Computed values

Si(100) (2×1) reconstructed surface with every dimer atom capped by one H, reaction RuCp2 → Ru(C5H5)* + C5H5* (with further changes of bonds, opening one of the surface's Si-Si bonds; RuCp2 = bis(cyclopentadienyl)ruthenium), 1.18 nm² cell by rev-vdW-DF2//r²SCAN+rVV10 (remark: r2SCAN+rVV10 missed its lab check on barriers; a higher saddle may lie on the way; other bonds change too; the saddle covers only part of the step) -> activation barrier relative to the adsorbed state 2.36 eV, transition-state level, with the zero of energy at the separated reactants 1.83 eV
adsorbate-free Si-terminated Ge(001) surface with 2×1 periodicity, reaction SiHCl3(g) → SiHCl2* + Cl* (dissociative adsorption; the two halves go to facing atoms of two dimer rows) at whichever two nearby dimer atoms give the lowest path (bare Si and bare Si), 2.56 nm² cell by RPBE//r²SCAN+rVV10 (remark: r2SCAN+rVV10 missed its lab check on barriers; a barrierless path may exist) -> Ea from the adsorbed state 0.27 eV, ΔE‡ measured from the infinitely separated reactants 0.74 eV, reverse reaction barrier 1.70 eV, overall reaction barrier, maximum energy rise from any state to a subsequent state 0.74 eV
β-Si3N4(0001) with 6.0 × 10¹⁴ cm⁻² OH and 6.0 × 10¹⁴ cm⁻² NH, reaction O-H* + MoO2Br2 → O-MoO2Br* + HBr, 1.50 nm² cell by optB88-vdW//r²SCAN+rVV10 (remark: r2SCAN+rVV10 missed its lab check on barriers; the slab has a lower form) -> activation barrier relative to the adsorbed state 0.99 eV, transition-state level, with the zero of energy at the separated reactants 0.16 eV
amorphous SiO2 with 4.1 OH per nm², etch step (*O)3SiF + CH3F(g) → (*O)2SiF2 + *OCH3 (CH3F breaking the Si-O back bond), at the Si that starts bonded to F at 1.58, O at 1.60, O at 1.61 and O at 1.63 Å, whose 1.63 Å bond breaks, 1.45 nm² cell by HSE06-D3(BJ)//r²SCAN+rVV10 (remark: r2SCAN+rVV10 missed its lab check on barriers; one patch of a glass that a learned potential made; one site of one small amorphous model; the reference surface relaxed to a lower form; the surface is metastable, as it has a lower form) -> Ea (from the adsorbed state) 2.76 eV, transition-state energy minus the sum of the isolated reactant energies 2.40 eV, activation energy of the reverse reaction 3.83 eV, effective barrier (largest energy rise from an earlier to a later state along the pathway) 2.76 eV